At the DFT (PBEsol) level, orthorhombic Ti₈CN₃ (C222, orthorhombic) shows a N(E) within ~0.4 eV of E_F of 0.504 states/eV per atom and an excess enthalpy over a mechanical mixture of I41/amd Ti₂N and I41/amd Ti₂C of -6.504 meV per atom. According to DFT (PBEsol), Ni on the Co site (Ni_Co) in trigonal CoFe intermetallic (P3̄m1, trigonal) (under +1.5% of biaxial strain in the (0001) plane, 25% Ni) (remark: not the ground state; doubtful: the run may have ended in a false, metastable or unconverged electronic or spin state) has a N(E) within ~0.4 eV of E_F of 1.468 states/eV per atom and a spin polarization around the Fermi energy of -0.66 %. According to WC, Ta substituting for Nb in NbN (Amm2) (under -1.2% of biaxial strain in the (10-10) plane, 12.5% Ta) has a N(E) within ~0.4 eV of E_F of 0.127 states/eV per atom. At the DFT (PBE) level, a neutral Ta vacancy (V_Ta) (site 1 of 4) in monoclinic tantalum niobium carbide (Ta₇NbC₈) (C2/m, monoclinic) (32-atom cell) shows a N(E) within ~0.4 eV of E_F of 0.306 states/eV per atom. According to DFT (r2SCAN), a neutral Ge vacancy (V_Ge) (site 4 of 4) in orthorhombic titanium tungsten germanide (Ti₉WGe₆) (Amm2, orthorhombic) (32-atom cell) has a N(E) within ~0.4 eV of E_F of 0.742 states/eV per atom. According to DFT (PBEsol), B on the C site (B_C) in tetragonal TaSiC₂ (P4̄m2, tetragonal) (1 in 16) has a N(E) within ~0.4 eV of E_F of 0.466 states/eV per atom. According to DFT (r2SCAN), tetragonal InSn₃ intermetallic (I4/mmm, tetragonal) has a N(E) within ~0.4 eV of E_F of 0.460 states/eV per atom. According to revTPSS, monoclinic WMoGeSi₃ (Cm, monoclinic) has a N(E) within ~0.4 eV of E_F of 0.142 states/eV per atom. At the SCAN level, rhombohedral BiSbRuFeO₆ (R3, rhombohedral) shows a N(E) within ~0.4 eV of E_F of 0.553 states/eV per atom, a spin polarization around the Fermi energy of 12.58 % and a largest on-site spin moment of 3.941 Bohr magnetons. At the PBE+D3(BJ) level, Bi on the Hf site (Bi_Hf) in trigonal hafnium titanium telluride (HfTiTe₄) (P3̄m1, trigonal) (1 in 4) shows a N(E) within ~0.4 eV of E_F of 0.463 states/eV per atom. At the r²SCAN+rVV10 level, trigonal InGaNAs (P3m1, trigonal) shows a N(E) within ~0.4 eV of E_F of 0.255 states/eV per atom. According to DFT (PBE), Co on the Fe site (Co_Fe) in rhombohedral iron nickel silicide (FeNiSi₄) (R3̄m, rhombohedral) (1 in 4) has a N(E) within ~0.4 eV of E_F of 0.364 states/eV per atom.